DFT results

Compound	System	Method	Remark	ΔφBn, doped minus clean interface [eV]
TiN(111)/GaN(10-10) interface with Mg substituted for Ga	3.03×10¹⁴ cm⁻²	HSE06	a lone dopant may differ; an idealized interface; the same calculation in r2SCAN failed its lab check on Si and Ge	0.90
H_i at the CoSi2(001)/Si0.5Ge0.5(001) interface	1.62×10¹⁴ cm⁻²	r²SCAN	a nearly equal site gives another shift; an idealized interface; this method failed its lab check	0.11
H as an interstitial at the interface of CoSi2(001) on Si(001), sevenfold	1.69×10¹⁴ per cm²	r²SCAN	an idealized interface; this method failed its lab check	0.00
C-for-P substitution at the Au/InP interface, Au(001) on InP(001)	1.43×10¹⁴ cm⁻²	r²SCAN	a lone dopant may differ; an idealized interface; this method failed its lab check on Si and Ge	0.23
Co in place of W at the interface of WSi2(110) on Si(001)	1.12×10¹⁴ per cm²	HSE06	another sort of site lies lower; a coarse k-mesh; an idealized interface; the same calculation in r2SCAN failed its lab check	-0.02
Ge_Si at the Er3Si5(11-21)/Si(001) interface	1.69×10¹⁴ cm⁻²	HSE06	a coarse k-mesh; an idealized interface; the same calculation in r2SCAN failed its lab check	0.00
N_Si at the Sc3Si5(11-20)/Si(001) interface	1.12×10¹⁴ cm⁻²	HSE06	another sort of site lies lower; a coarse k-mesh; an idealized interface; the same calculation in r2SCAN failed its lab check	0.05
Al in place of Si at the interface of MoSi2(110) on Si(111)	1.95×10¹⁴ per cm²	r²SCAN	an idealized interface; this method failed its lab check	0.16
Sc in place of Ti at the interface of Ti5Si3(10-11) on Si(001)	1.69×10¹⁴ per cm²	HSE06	an idealized interface; the same calculation in r2SCAN failed its lab check	-0.03
S in place of N at the interface of HfN(111) on GaN(0001)	0.71×10¹⁴ per cm²	r²SCAN	carriers limit the shift; includes band bending; an idealized interface; this method failed its lab check on Si and Ge	-0.04
As in place of Si at the interface of CoSi2(111) on Si(111), type A	1.95×10¹⁴ per cm²	HSE06	an idealized interface; the same calculation in r2SCAN failed its lab check	-0.14
P_Ge at the PdGe(001)/Ge(111) interface	1.2×10¹⁴ cm⁻²	r²SCAN	the Fermi level reaches a band edge; an idealized interface; this method failed its lab check	0.09
C_Si at the TiSi(010)/Si(110) interface	0.8×10¹⁴ cm⁻²	r²SCAN	another sort of site lies lower; an idealized interface; this method failed its lab check	0.02
Ga_Si at the Sc3Si5(11-20)/Si(001) interface	1.12×10¹⁴ cm⁻²	r²SCAN	a lone dopant may differ; an idealized interface; this method failed its lab check	0.10
Be-for-In substitution at the Au/InP interface, Au(001) on InP(001)	1.43×10¹⁴ cm⁻²	r²SCAN	an idealized interface; this method failed its lab check on Si and Ge	0.48
Pd in place of Co at the interface of CoSi2(001) on Si(001), sevenfold	0.84×10¹⁴ per cm²	r²SCAN	an idealized interface; this method failed its lab check	-0.03
Sb_Ge at the NiGe(010)/Ge(001) interface	0.78×10¹⁴ cm⁻²	r²SCAN	the Fermi level reaches a band edge; an idealized interface; this method failed its lab check	-0.06
N-for-Si substitution at the Al/Si interface, Al(001) on Si(001)	0.42×10¹⁴ cm⁻²	r²SCAN	another sort of site lies lower; an idealized interface; this method failed its lab check	-0.03
Se_Ge at the NiGe(010)/Ge(001) interface	0.78×10¹⁴ cm⁻²	r²SCAN	the Fermi level reaches a band edge; an idealized interface; this method failed its lab check	-0.01
N substituting for Si at the sevenfold-coordinated CoSi2(001)/Si(001) interface	1.69×10¹⁴ cm⁻²	r²SCAN	another sort of site lies lower; a lone dopant may differ; an idealized interface; this method failed its lab check	-0.01
Sb_Si at the A-type CoSi2/Si(111) interface	1.95×10¹⁴ cm⁻²	HSE06	an idealized interface; the same calculation in r2SCAN failed its lab check	-0.11
Be-for-Ga substitution at the Pd/GaAs interface, Pd(001) on GaAs(001)	0.78×10¹⁴ cm⁻²	r²SCAN	a nearly equal site gives another shift; an idealized interface; this method failed its lab check on Si and Ge	-0.03
La in place of Ni at the interface of NiSi(100) on Si(111)	1.3×10¹⁴ per cm²	HSE06	another sort of site lies lower; an idealized interface; the same calculation in r2SCAN failed its lab check	-0.09
antimony replacing silicon at the interface between NiSi(001) and Si(001)	0.56×10¹⁴ cm⁻²	r²SCAN	an idealized interface; this method failed its lab check	-0.09
F as an interstitial at the interface of TiSi(001) on Si(111)	1.95×10¹⁴ per cm²	r²SCAN	another sort of site lies lower; the Fermi level reaches a band edge; an idealized interface; this method failed its lab check	-0.20
Al_Ge at the TiGe2(010)/Ge(001) interface	1.24×10¹⁴ cm⁻²	HSE06	an idealized interface; the same calculation in r2SCAN failed its lab check	0.11
interstitial Cl at the type-A NiSi2(111)/Si(111) interface	0.49×10¹⁴ cm⁻²	r²SCAN	another sort of site lies lower; an idealized interface; this method failed its lab check	0.01
Zn in place of Ga at the interface of Pd(001) on GaAs(001)	1.56×10¹⁴ per cm²	r²SCAN	an idealized interface; this method failed its lab check on Si and Ge	0.30
Al in place of Si at the interface of Ti5Si3(10-11) on Si(001)	1.69×10¹⁴ per cm²	r²SCAN	another sort of site lies lower; a nearly equal site gives another shift; an idealized interface; this method failed its lab check	0.39
gallium replacing silicon at the interface of C54 TiSi2(010) on Si(001)	1.35×10¹⁴ cm⁻²	HSE06	an idealized interface; the same calculation in r2SCAN failed its lab check	0.04
interstitial F at the NiGe(212)/Ge(001) interface	0.78×10¹⁴ cm⁻²	r²SCAN	another sort of site lies lower; the Fermi level reaches a band edge; an idealized interface; this method failed its lab check	0.02
Si→B substitution at the TiN(111)∥4H-SiC(0001) interface	3.05×10¹⁴ cm⁻²	HSE06	an idealized interface; the same calculation in r2SCAN failed its lab check on Si and Ge	1.06